crystal  space group  functional  average volume per atom [A^3/atom]
SnOHBr  P2$_1$/c  r2SCAN+rVV10  22